Be<sub>3</sub>Zn<sub>3</sub>S<sub>2</sub>Se<sub>4</sub> (Cm, monoclinic)
functional: r2SCAN
density: 4.422 g/cm³
mean distance to the nearest neighbour: 2.248 Å
lattice constant a: 13.94 Å
lattice constant b: 3.739 Å
lattice constant c: 9.043 Å
β of the conventional cell: 106.0 °

Ir<sub>2</sub>Cu (I4/mmm, tetragonal)
functional: r2SCAN
density: 18.34 g/cm³
mean distance to the nearest neighbour: 2.648 Å
lattice constant a: 2.700 Å
lattice constant c: 11.13 Å
mean distance from the Cu site to its 12 nearest neighbours: 2.684 Å

zircon-type TiSiO<sub>4</sub>
functional: r2SCAN
density: 3.989 g/cm³
mean distance to the nearest neighbour: 1.679 Å
lattice constant a: 6.279 Å
lattice constant c: 5.911 Å
mean distance from Ti to its 8 nearest neighbours: 2.100 Å

BaZn<sub>3</sub> (P4/mmm, tetragonal)
functional: PBEsol
density: 6.424 g/cm³
mean distance to the nearest neighbour: 2.847 Å
lattice constant a: 3.408 Å
lattice constant c: 7.423 Å
mean distance from the Zn site to its first shell of neighbours: 3.047 Å

Ga<sub>4</sub>P<sub>2</sub>AsSb (Pmm2, orthorhombic)
functional: PBEsol
density: 4.919 g/cm³
mean distance to the nearest neighbour: 2.421 Å
lattice constant a: 4.004 Å
lattice constant b: 8.013 Å
lattice constant c: 5.656 Å
mean distance from the Ga site to its 4 nearest neighbours: 2.454 Å

Sr<sub>5</sub>CaSn<sub>2</sub>O<sub>2</sub> (I4/mmm, tetragonal)
functional: r2SCAN
density: 4.696 g/cm³
mean distance to the nearest neighbour: 2.733 Å
lattice constant a: 7.252 Å
lattice constant c: 10.05 Å
mean distance from Ca to its 2 nearest neighbours: 2.431 Å
mean distance from Sr to its 2 nearest neighbours: 2.571 Å

SnCd<sub>3</sub>Te<sub>4</sub> (I-42m, tetragonal)
functional: r2SCAN
density: 5.287 g/cm³
mean distance to the nearest neighbour: 2.879 Å
lattice constant a: 6.727 Å
lattice constant c: 13.41 Å
mean distance from the Sn site to its 4 nearest neighbours: 3.089 Å

Mo<sub>4</sub>SiC<sub>2</sub>P (P-6m2, hexagonal)
functional: r2SCAN
density: 7.607 g/cm³
mean distance to the nearest neighbour: 2.246 Å
lattice constant a: 3.150 Å
lattice constant c: 11.86 Å
mean distance from the Mo site to its 3 nearest neighbours: 2.137 Å

LiK<sub>2</sub>BiI<sub>6</sub> (R3, rhombohedral)
functional: PBEsol
density: 4.379 g/cm³
mean distance to the nearest neighbour: 3.076 Å
lattice constant a: 8.275 Å
lattice constant c: 20.25 Å
mean distance from the I site to its 2 nearest neighbours: 3.023 Å

VZnGa<sub>2</sub> (P4/mmm, tetragonal)
functional: r2SCAN
density: 7.454 g/cm³
mean distance to the nearest neighbour: 2.698 Å
lattice constant a: 3.921 Å
lattice constant c: 3.706 Å
mean distance from the V site to its 12 nearest neighbours: 2.723 Å

MoWTe4 (P-6m2), 1 + 1 superlattice
functional: r²SCAN+rVV10
density: 8.513 g/cm³
mean distance to the nearest neighbour: 2.722 Å
lattice constant a: 3.541 Å
lattice constant c: 14.20 Å
mean distance from Mo to its 6 nearest neighbours: 2.720 Å
mean distance from W to its 6 nearest neighbours: 2.723 Å

Ca<sub>3</sub>S<sub>2</sub>BrCl (Cm, monoclinic)
functional: PBEsol
density: 2.671 g/cm³
mean distance to the nearest neighbour: 2.780 Å
lattice constant a: 13.36 Å
lattice constant b: 3.968 Å
lattice constant c: 7.160 Å
β of the conventional cell: 100.9 °